Computed values

Task: estimate the r2SCAN meta-GGA result for an SnS-type monolayer of Si2SSe (Si and S above, Si and Se below) (relaxed from a polar start) (remark: not checked against measurements; another form is lower than the polar one).
Answer: armchair lattice constant 4.860 Å, length of the zigzag lattice vector 3.442 Å, distance between the top and bottom atomic planes 2.53 Å, metal off-centring along the armchair axis 0.841 Å and electrostatic potential difference (top vacuum minus bottom vacuum) -0.032 V

Q: What does PBE0-D3(BJ)/SMD//B3LYP-D4 give for H$_{3}$PO$_{4}$ attack on a Ge(OH)$_{3}$-OSiH$_{3}$ cluster representing oxidized SiGe with Ge–O bond rupture in aqueous medium (extra explicit waters: 2, etchant: 1 M, mechanism: associative) (remark: this method missed its lab check; in ωB97M-V/SMD it lies below a neighboring minimum, so is no barrier from that side)?
A: The free energy of the hydrogen-transfer transition state TS2 with respect to the isolated reactants at 25 °C is 32.2 kJ mol⁻¹.

Q: What does r2SCAN+rVV10 give for the ligand transfer F* + BCl3 → Cl* + BFCl2, which hands Cl to a top La atom (originally bonded to 9 F; already with 1 Cl in place of as many F) on LaF3(0001) (1.33 nm² cell) (remark: other bonds change too)?
A: The length of the Cl–La bond formed in the reaction, in the product geometry is 3.10 Å.

Task: estimate the harmonic transition-state theory on r2SCAN+rVV10//rev-vdW-DF2 result for SiH$_{3}$N(CH$_{3}$)$_{2}$(ad) → SiH$_{2}$N(CH$_{3}$)$_{2}$(ad) + H(ad) on Co/Si-terminated CoSi(100) precovered with 13.7 × 10¹⁴ Si atoms/cm² (slab cell with a surface area of 1.17 nm²) (remark: the same calculation in rev-vdW-DF2 missed its lab check on clean surfaces' barriers; the slab's lower magnetic state isn't used; may be too fast, as any rise to the separated fragments isn't counted).
Answer: lg(k$_{fwd}$/s⁻¹) at 200 °C 5.0, lg(k$_{fwd}$/s⁻¹) at 300 °C 6.3, lg(k$_{fwd}$/s⁻¹) at 400 °C 7.2 and log10 of the reactive sticking probability at 300 °C -2.9

Q: What does r2SCAN+rVV10 on rev-vdW-DF2 geometries give for an ordered monolayer of the carboxylic acid C19H38O2 (R-COOH → RCOO* + H*, R = octadecyl, H* on a surface anion) on bare tetragonal SrTiO3(001), TiO2-ended (remark: not checked against measurements; a small difference, which magnifies errors)?
A: The reaction energy per additional molecule as coverage goes from 3.30 to 4.95 nm⁻² (negative if favourable) is -2.6 eV.

Task: estimate the DD-r2SCAN result for Mg on Sc's site next to Mg on Sc's site in cubic Sc2O3 in Ia-3 (in its lowest form at each charge) (remark: not checked against measurements).
Answer: defect relaxation volume for q = 0 -2.6 Å³, min. slope of formation energy vs. (001) biaxial tensile strain across orientational variants of the defect, charge 0 -24 meV/%, biaxial strain coefficient of the defect formation energy ((001) plane, tensile positive), highest value over all orientations, charge state 0 140 meV/%, strain derivative of the defect formation energy for uniaxial stress along [110] (tensile strain positive), charge state 0, minimum over defect orientations -17 meV/% and strain sensitivity of the defect formation energy under [110] uniaxial tensile stress, signed maximum over orientations (q = 0) 105 meV/%

Q: What does DFT (PBEsol) give for the band of the symmetric Mo-Cl stretch of Cl bonded to Mo (mixed with the skeletal bend at Mo bonded to two Cl, N and two O; one mode per cell) at the reacting site after the step O-MoOCl3* + NH3 → O-MoOCl2(NH2)* + HCl (earlier: MoOCl4 binds at O-H and loses Cl as HCl) on SiO$_{2}$(101) (α-cristobalite, 4.9 single silanols/nm²) (1.6 nm² per periodic cell) (remark: not checked against measurements; the product may have lower forms; less sure, as it couples to atoms that were held)?
A: The infrared intensity per cell for polarization perpendicular to the surface is 0.3 km/mol.

Q: What does ωB97M-V//r2SCAN+rVV10 give for the reaction AsH3(g) → AsH2* + H* (dissociative adsorption; AsH2 goes to the In atom and H to the As atom) at two bonded surface atoms (bare In and bare As) on adsorbate-free InAs(110) (in-plane supercell area 1.57 nm²) (remark: r2SCAN+rVV10 missed its lab check on barriers)?
A: The activation barrier relative to the adsorbed state is 1.52 eV, the apparent barrier referenced to separated reactants is 0.90 eV and the reverse barrier height E$_{b}$,rev is 1.62 eV.

Q: What does G0W0@ωB97X-D3(BJ)//ωB97X-D3(BJ) give for gaseous AsH2(OSiMe3) (name: (trimethylsiloxy)arsine) (remark: not checked against measurements)?
A: The binding energy of occupied level 12, counted from the highest, with levels of like energy grouped is 20.3 eV, the binding energy of occupied level 13, counted from the highest, with levels of like energy grouped is 22.1 eV, the binding energy of occupied level 14, counted from the highest, with levels of like energy grouped is 23.0 eV and the binding energy of occupied level 15, counted from the highest, with levels of like energy grouped is 30.0 eV.

Q: What does HSE06 on r2SCAN+rVV10 geometries give for wurtzite ZnO with Se on 8.33% of the anion sites (stress-free, Zn48O44Se4 cell) (remark: this method missed its lab check)?
A: The calculated bandgap (counting any defect levels) is 2.28 eV.

Q: What does HSE06 on r2SCAN geometries give for an O atom (bonded to 2 In and 2 Zn; 3.83 Å from the defect) at interstitial H (charge +1; as a hydroxyl; nearest metals In at 2.5 Å, In at 2.5 Å, In at 2.6 Å, In at 2.7 Å and In at 3.5 Å) in a-InZnO (In:Zn = 1:2) (remark: such values missed their lab check; a learned potential made the glass; includes a lasting rearrangement of the glass; the sign means little, as η is near 1)?
A: The electric quadrupole coupling constant C_Q of the O-17 nucleus is 3.10 MHz.

Q: What does r2SCAN+rVV10 give for a free-standing (001) slab of polar orthorhombic (Pca21) ZrO$_{2}$ with 6 cation layers (polar axis c, 1×2 cell, 2 OH⁻ on the positive face and 2 H⁺ on the negative face, doped with 1 La for Zr plus 1 interstitial H per 53 Å² cell, dopants in the outermost cation layer at the negative face) (remark: not checked against measurements; sensitive to the arrangement of H)?
A: The change in E$_{vac}$(positive polar face) − E$_{vac}$(negative polar face) due to doping is 0.38 eV.